First-principles data

SiH3(NEt2) adsorbed on bare Si(100), with buckled dimers (p(2×2)), undissociated, 0.85 molecules/nm² / r2SCAN+rVV10 (remark: at best metastable, as a reacted form is lower in r2SCAN+rVV10) / deformation energy of the surface: 0.47 eV / deformation energy of the adsorbate: 0.67 eV / interaction energy of the deformed adsorbate and surface: -2.86 eV / nonlocal dispersion term of the adsorption energy: -0.48 eV
imidazole adsorbed on Ru(0001), with a quarter layer of O in hcp hollows (2×2), undissociated, 0.99 molecules/nm² / r2SCAN+rVV10 / deformation energy of the surface: 0.08 eV / deformation energy of the adsorbate: 0.04 eV / interaction energy of the deformed adsorbate and surface: -1.88 eV / nonlocal dispersion term of the adsorption energy: -0.41 eV
Si(OMe)4 adsorbed on hydroxylated α-Al2O3(0001), with 15.3 bridging OH per nm², undissociated, 0.73 molecules/nm² / r2SCAN+rVV10 / deformation energy of the surface: 0.07 eV / deformation energy of the adsorbate: 0.13 eV / interaction energy of the deformed adsorbate and surface: -1.06 eV / nonlocal dispersion term of the adsorption energy: -0.47 eV
AlF3 on hydroxylated α-cristobalite SiO2(101) with 4.9 Q3 silanols per nm², undissociated, 0.61 molecules/nm² / r2SCAN+rVV10 / deformation energy of the surface: 0.34 eV / deformation energy of the adsorbate: 0.44 eV / interaction energy of the deformed adsorbate and surface: -2.75 eV / nonlocal dispersion term of the adsorption energy: -0.15 eV / zero-point energy change on adsorption: 0.04 eV / highest harmonic wavenumber of the adsorbate: 902 cm-1
pyridine adsorbed on Mo(110), with half a layer of O in threefold hollows (2×1), undissociated, 0.89 molecules/nm² / r2SCAN+rVV10 / deformation energy of the surface: 0.14 eV / deformation energy of the adsorbate: 0.07 eV / interaction energy of the deformed adsorbate and surface: -1.51 eV / nonlocal dispersion term of the adsorption energy: -0.50 eV
HNMe2 adsorbed on a free monolayer of WSe2, undissociated, 0.66 molecules/nm² / r2SCAN+rVV10 / deformation energy of the surface: 0.00 eV / deformation energy of the adsorbate: 0.00 eV / interaction energy of the deformed adsorbate and surface: -0.37 eV / nonlocal dispersion term of the adsorption energy: -0.23 eV
CF4(ads) on surface-fluorinated monoclinic-phase HfO2(-111) with 18.3 F per 100 Å², undissociated, 0.76 molecules/nm² / r2SCAN+rVV10 (remark: the surface is metastable, as it has a lower form) / deformation energy of the surface: 0.02 eV / deformation energy of the adsorbate: 0.01 eV / interaction energy of the deformed adsorbate and surface: -0.34 eV / nonlocal dispersion term of the adsorption energy: -0.21 eV / zero-point energy change on adsorption: 0.02 eV / highest harmonic wavenumber of the adsorbate: 1261 cm-1
GaEt3 adsorbed on Ge(100)-(2×1), with one H on each dimer atom, undissociated, 0.78 molecules/nm² / r2SCAN+rVV10 / deformation energy of the surface: 0.02 eV / deformation energy of the adsorbate: 0.08 eV / interaction energy of the deformed adsorbate and surface: -0.77 eV / nonlocal dispersion term of the adsorption energy: -0.45 eV